Computed values

regular Si atom (as a self-trapping site) near the interface of HfO2/SiO2 on Si0.75Ge0.25(001) strained to Si, 0.2 Å into the amorphous HfO2 from interface 2, the first interface of SiO2 with HfO2, at a site bonded to 4 O, Fermi level at the VBM of Si0.75Ge0.25 by HSE06 hybrid DFT (remark: one site in one model; not checked against measurements) => E_f(0) vs. as-built neutral site 0.00 eV
regular Si atom (as a self-trapping site) near the interface of HfO2/SiO2 on Si(001), 2.4 Å into the amorphous SiO2 from interface 1, the upper (001) face of Si against SiO2, at a site bonded to 4 O, Fermi level at the VBM of Si by r2SCAN meta-GGA (remark: one site in one model; not checked against measurements) => E_f(0) vs. as-built neutral site 0.00 eV
regular Si atom (as a self-trapping site) near the interface of SiO2 on the polar faces of 4H-SiC (model 3), 1.9 Å into the amorphous SiO2 from interface 2, the C face, (000-1), of 4H-SiC against SiO2, at a site bonded to 4 O, Fermi level at the VBM of 4H-SiC by HISS (remark: one site in one model; not checked against measurements) => E_f(0) vs. as-built neutral site 0.00 eV
a regular Al atom (as a self-trapping site) near the interface of amorphous Al2O3 on amorphous InGa3Zn2O8, 1.8 Å into the amorphous Al2O3 from interface 1, at a site bonded to 4 O, Fermi level at the VBM of amorphous InGa3Zn2O8 by HISS (remark: one site in one model; not checked against measurements) => E_f(0) vs. as-built neutral site 0.00 eV
a regular Hf atom (as a self-trapping site) near the interface of amorphous HfO2 on amorphous SiO2, 0.9 Å into the amorphous HfO2 from interface 2, at a site bonded to 5 O, Fermi level at the VBM of amorphous HfO2 by HSE06 hybrid DFT (remark: one site in one model; not checked against measurements) => E_f(0) vs. as-built neutral site 0.00 eV